DFT results

## Zn2Ge2As3P [C2], interstitial H
HSE06 results
(−/+) defect level above the top of the valence band: 0.98 eV
(−/+) defect level below the bottom of the conduction band: 0.37 eV

## olivine-type Mg2SiS4, nickel atom occupying a magnesium lattice site (Ni_{Mg}), site 4a at 0 0 0
r²SCAN with HSE06 band edges results
(2−/−) defect level above the top of the valence band: 3.76 eV
(2−/−) defect level below the bottom of the conduction band: 0.27 eV

## Er2MgSe4 [Fd-3m], interstitial H
HSE06 results
remark: 4f levels left out
(−/+) defect level above the top of the valence band: 1.44 eV
(−/+) defect level below the bottom of the conduction band: 0.74 eV

## ZnBaAsF [P4/nmm, no. 129], carbon atom occupying an arsenic lattice site (C_{As})
DD-RSH-CAM results
remark: further charges may be stable
(−/0) defect level above the top of the valence band: 0.79 eV
(−/0) defect level below the bottom of the conduction band: 0.66 eV

## Hg3MgSe4 [P-43m, no. 215], mercury antisite on the magnesium site (Hg_{Mg})
DD-RSH-CAM results
remark: further charges may be stable
(0/2+) defect level above the top of the valence band: 0.04 eV
(0/2+) defect level below the bottom of the conduction band: 1.00 eV

## Zn3LaAs3 [Pnma, no. 62], lanthanum antisite on the zinc site (La_{Zn}), site 4c at 0.05 0.25 0.77
HSE06 results
remark: further charges may be stable
(0/+) defect level above the top of the valence band: 0.44 eV
(0/+) defect level below the bottom of the conduction band: 0.00 eV

## m-HfO2, hydrogen in an interstitial position adjacent to a magnesium atom occupying a hafnium lattice site (H_{i}–Mg_{Hf})
r²SCAN results
(3−/−) defect level above the top of the valence band: 3.89 eV

## ZnMgO2 [R-3m, no. 166], hydrogen in an interstitial position (H_{i})
DD-RSH-CAM results
(−/+) defect level above the top of the valence band: 5.43 eV
(−/+) defect level below the bottom of the conduction band: 0.62 eV